With LAK on r2SCAN geometries, we obtain for an O atom (neighbours Ga at 1.89 Å (which has 5 O), In at 2.04 Å (4 O), In at 2.25 Å (6 O); 4.06 Å from the defect) at an O vacancy holding one H (charge 0; as H on metal; the missing O was bonded to 1 In and 3 Zn; nearest metals Zn at 1.7 Å, Zn at 1.9 Å, Zn at 2.6 Å, In at 2.7 Å and Ga at 3.2 Å) in InGaZnO<sub>4</sub> with an amorphous structure (remark: not checked against measurements; a learned potential made the glass; this form is never the stable one in HSE06) an isotropic ¹⁷O hyperfine coupling of -54.9 MHz, a principal ¹⁷O hyperfine value (smallest in size) of -32.4 MHz, a principal ¹⁷O hyperfine value (middle in size) of -33.6 MHz and a principal ¹⁷O hyperfine value (largest in size) of -98.9 MHz.